1. inward-diffusion transition state of B at the Si-terminated tetragonal WSi2(112) surface, boron coverage 1.2 nm⁻², connecting the most favorable sites at most 2.15 Å and 2.15–4.3 Å beneath the surface: rev-vdW-DF2 (remark: the saddle leads to a state with a displaced host atom) vibrational frequency of B in the fixed host (lower of two modes across the path) 494 cm⁻¹, vibrational frequency of B in the fixed host (higher of two modes across the path) 775 cm⁻¹
2. Al-terminated NiAl(100) with subsurface interstitial B, energetically most favourable site up to 2.15 Å into the slab, at 1.5 B atoms per square nanometre: rev-vdW-DF2 (remark: a host atom moved far off its site; metastable, as a structure with a displaced host atom lies lower) vibrational frequency of B in the fixed host (lowest of three modes) 358 cm⁻¹, vibrational frequency of B in the fixed host (middle of three modes) 466 cm⁻¹, vibrational frequency of B in the fixed host (highest of three modes) 584 cm⁻¹